Computed values

At the HSE level, C on Si's site next to interstitial H in diamond cubic Si (space group Fd-3m) (net spin 0 μB at charge +1 and 1 μB at charge 0) (remark: such values missed their lab check) shows a free-to-bound emission linewidth at 0 K (electron capture in charge state +1) of 0.10 eV.

According to scalar-relativistic CCSD(T), an isolated pair of neutral Nb and Pt atoms (lowest electronic state found, head-on collision, by centre-of-mass energy) (remark: not checked against measurements; lacks spin-orbit coupling, which matters here) has a r_min at 1 eV of 1.739 angstrom, a r_min at 3 eV of 1.690 angstrom, a r_min at 10 eV of 1.576 angstrom, a r_min at 30 eV of 1.408 angstrom and a r_min at 100 eV of 1.178 angstrom.